At the r²SCAN level, Be2 Cd3 S1 Se4 (No. 44) (remark: without LO-TO splitting) shows an ω_max(Γ) of 502 cm-1.
According to r²SCAN, Ag2 S3 Se1 Sn1 Sr1 (No. 3) has an average electron effective mass of 0.29 m_e.
At the r2SCAN+D3(BJ) level, TaPtSe4 (P2/m) (at 1 GPa) shows a DOS near E_F (about ±0.2 eV) of 0.516 states/eV per atom.
At the PET-OMat-S+D3(BJ) (machine-learned potential) level, ordered Sr0.5Ca0.5O (No. 166) (biaxial ε_∥ = -2%, (0001) plane) shows an E(ε) − E(0) of 7.866 meV atom⁻¹ and a half-trace of the in-plane stress tensor (compression negative) of -4.199 GPa.
According to HSE06, scheelite-type LuVO4 (I41/a) (+1.6% biaxial strain in the (001) plane, other dimensions held) has a calculated E_gap of 4.27 eV. Experiment gives unstrained LuVO4 (I41/amd) a band gap of 3.8 eV (single crystal).
According to r²SCAN, strontium hexafluorogermanate (No. 148) has a mean atomic volume of 14.7 Å³ per atom.
According to HSE06, Cs3Rb2CuBiSb (R3m) (at 6 GPa) has a volumetric strain of -22.57 %.
According to GGA-PBEsol, C1 Fe2 Sc1 V1 (No. 123) has a polycrystalline shear modulus in the Voigt-Reuss-Hill approximation of 73.42 GPa, a Young's modulus E in the Hill approximation of 198.0 GPa, a c11 of 366.9 GPa, a c12 of 158.4 GPa, a c13 of 113.3 GPa and a c33 of 460.1 GPa.
At the SevenNet-l3i5 (machine-learned potential) level, Sc2SbS (R-3m) (remark: without LO-TO splitting) shows an ω_max(Γ) of 315 cm-1.
At the GGA-PBEsol level, SnGeSi4N8 (Pm) (+1% uniaxial strain along [100]) shows a calculated E_gap of 2.75 eV.
At the r²SCAN level, Ag1 Au5 In4 Sb4 (No. 2) (biaxial ε_∥ = +0.5%, (100) plane) shows a cell parameter a of 6.844 angstrom, a lattice parameter b of 6.904 angstrom, a cell length c of 8.276 angstrom, a theoretical density of 9.975 g cm⁻³, a ⟨d_NN⟩ of 2.754 angstrom and a minimum first-shell coordination distance d_min of In of 2.776 angstrom.
At the GGA-PBEsol level, Ag4TeSeS6 (P1) shows a mean atomic volume of 21.6 Å³ per atom.
According to GGA-PBEsol, gallium sesquioxide (No. 194) has a cell parameter a of 3.156 angstrom, a cell length c of 11.89 angstrom, a theoretical density of 6.069 g cm⁻³ and a ⟨d_NN⟩ of 1.946 angstrom. In the lab, Ga2O3 (α, R-3c) shows a density of 6480 kg/m³.
According to GGA-PBEsol, Gd1 Rb1 Te2 (No. 166) has a mean atomic volume of 36.6 Å³ per atom.
According to SevenNet-l3i5 (machine-learned potential), Fe5 Mn1 Si2 (No. 115) has a polycrystalline shear modulus in the Voigt-Reuss-Hill approximation of 68.55 GPa, a Young's modulus E in the Hill approximation of 187.7 GPa, a c11 of 394.4 GPa, a c12 of 106.3 GPa, a c13 of 224.8 GPa and a c33 of 254.2 GPa.
At the OFR2 level, Al1 Ga1 Sb5 Tl3 (No. 44) (using the In3GaAlSb5 cell parameters) shows a DOS near E_F (about ±0.2 eV) of 0.043 states/eV per atom.